Computed values

Task: estimate the HSE06 on r2SCAN geometries result for an O atom (bonded to 2 Ga and 1 Zn; 2.94 Å from the defect) at an O vacancy (charge 0; the missing O was bonded to 1 Ga and 3 Zn; nearest metals Zn at 1.6 Å, Ga at 1.6 Å, Zn at 1.8 Å, Ga at 3.0 Å and Zn at 3.0 Å) in amorphous gallium zinc oxide with an atomic Ga:Zn ratio of 1:1 (remark: such values missed their lab check; a learned potential made the glass).
Answer: NQCC C_Q for ¹⁷O 5.82 MHz